DFT results

1. CuTa2Sb3 [P-4m2]: r2SCAN meta-GGA lowest optical phonon frequency at Γ (imaginary shown as negative) 84.25 1/cm
2. tetragonal Ba$_{2}$ZrSnO$_{6}$ [P4/mmm]: MACE-MPA-0 (machine-learned potential) lowest optical phonon frequency at Γ (imaginary shown as negative) 79.59 1/cm
3. monoclinic Nb$_{4}$VCrC$_{2}$N$_{4}$ [Cm], under biaxial strain of +1.5% in the (100) plane: r2SCAN meta-GGA unit cell dimension a 5.797 angstrom, cell parameter along the b axis 5.671 angstrom, length of lattice vector c 7.781 angstrom, ρ 7.345 g/cm³, average nearest-neighbor distance ⟨d$_{NN}$⟩ 2.175 angstrom, minimum first-shell distance around Cr 2.109 angstrom
4. Sc3Ru2Ni [P4/mmm]: r2SCAN meta-GGA bulk resistivity at room temperature 6.9 μΩ·cm